First-principles data

PbSn3Au2 in P-4m2, no. 115 was studied in GAM, where its energy difference ΔE with respect to the Pn-3m ordered configuration equals -4.396 meV atom⁻¹. RuV7 in I4/mmm, no. 139 (uniaxial strain ε = -3% along [001]) was studied in PET-OMat-S (machine-learned potential), where its E(ε) − E(0) equals 8.840 meV atom⁻¹ and its uniaxial tensile stress (negative in compression) equals -7.106 GPa.